Calculated properties

Q: What does DFT (PBEsol) give for tetragonal ZnMnLa₂As₂S₂ (P4̄m2, no. 115) (remark: doubtful: the gap is so narrow that the bands may be crossed or inverted)?
A: The computed electronic band gap is 0.02 eV.

Task: estimate the DFT-LDA result for orthorhombic Mn₄Sc₂SiGeC₂ (Amm2, no. 38) (+2.25% shear strain between [100] and [001]).
Answer: computed electronic band gap 0.00 eV